Computed values

Q: What does PBEsol give for substitutional Al on the Fe site (AlFe) (8-fold site) in Fe5Ge3 (P63/mcm, no. 193) (1 in every 20 substituted)?
A: The substitution energy is 0.73 eV.

Task: estimate the r2SCAN result for a neutral Sn-on-Ti antisite (11-fold site) in Ti6GaSn2 (P31m) (27-atom cell).
Answer: mean outward shift of the defect site's first shell of neighbours 0.038 Å and largest shift of a host atom 0.223 Å